{"compound": "a-SiO2 (4.1 OH/nm²)", "system": "Sn atom (in C8H25N4Sn; bonded to 4 N, and to O of the surface) of reacted Sn(NMe2)4 (turned into C8H25N4Sn (with H from the slab, on O)), coverage 0.69 per nm²", "method": "HSE06 ΔSCF on r2SCAN+rVV10 geometries", "remark": "not checked against measurements; one small patch, and a learned potential made the glass; the surface is metastable, as it has a lower form; other products may be lower", "core-level Sn 3d5/2 binding-energy shift (relative to Sn bonded to 4 N in gaseous Sn(NMe2)4) [eV]": 0.67}